Calculated properties

[HSE06] GaAs, nitrogen-on-arsenic substitution next to an interstitial hydrogen atom (N_As–H_i), spin state with total moment 1 μB for defect charge 0 and 0 μB for defect charge -1, metastable form of the defect at charge 0 (remark: such values missed their lab check): lattice relaxation energy in charge state -1, starting from the relaxed structure of charge state 0 = 0.75 eV
[r²SCAN] trigonal Ta2C (space group P-3m1), interstitial chlorine atom (Cl_i), alternative low-energy site, Cl kicks out a host C atom and occupies its site, coordinated by 6 Ta and 1 C, 0.22 Å from the nearest ideal C position, with host C displaced off-lattice (remark: not checked against measurements; the lowest interstitial has a host atom off its site, which may take a high barrier to reach): energy relative to r2SCAN's most stable site (Cl next to 6 Ta, host C displaced off the lattice sites), without zero-point energy = 0.14 eV